Calculated properties

According to r2SCAN+rVV10, the band of the Si-O stretch of OH bonded to Hf and Si (one mode per cell) at the reacting site after the step O-HfCl3* + O → O-HfOCl2* + Cl (earlier: HfCl4 binds at O-H and loses Cl as HCl) on α-cristobalite SiO2(101) with 4.9 single silanols per nm² (1.6 nm² cell) (remark: the product may have lower forms) has a mean bond distance of the stretching bonds of 1.684 Å and an interatomic force constant along the bond axis, from the Cartesian Hessian of 17.4 eV/Å².